Simulation summary

compound, system, method, remark, result
Cl-covered Si(001)-2×1, "reaction SiCl2(g) + Cl* → SiCl3* (insertion in a surface bond) at a surface Ge atom next to Si, 2.36 nm² cell", transition-state theory on rev-vdW-DF2//r²SCAN+rVV10, not checked against measurements, log10(k/s⁻¹) from the adsorbed state at 800 °C 10.6
"hydroxylated (101) surface of α-cristobalite SiO2, 4.9 OH nm⁻², all single silanols", "reaction O-Hf(NEt2)3* → O-Hf(NHEt)(NEt2)2* + CH2=CH2 (alkene elimination; following O-H* + Hf(NEt2)4 → O-Hf(NEt2)3* + HNEt2; the grafted Hf is bonded to one O and one OH of the surface), 1.63 nm² cell", transition-state theory on RPBE//r²SCAN+rVV10, not checked against measurements, "log₁₀ of the first-order rate constant for crossing the barrier from an intermediate, in s⁻¹, at 100 °C -15.9; log₁₀ of the first-order rate constant for crossing the barrier from an intermediate, in s⁻¹, at 200 °C -9.7; log₁₀ of the first-order rate constant for crossing the barrier from an intermediate, in s⁻¹, at 300 °C -5.7; log₁₀ of the first-order rate constant for crossing the barrier from an intermediate, in s⁻¹, at 400 °C -2.8"
Si(111) with hydrogen termination, "reaction BCl3(g) + H* → BCl2* + HCl(g) (exchange with a surface group; the two bonds swap partners) at a surface Si atom, 1.15 nm² cell", transition-state theory on HSE06-D3(BJ)//r²SCAN+rVV10 with a ωB97M-V cluster correction, not checked against measurements, log10(k/s⁻¹) from the adsorbed state at 800 °C 3.7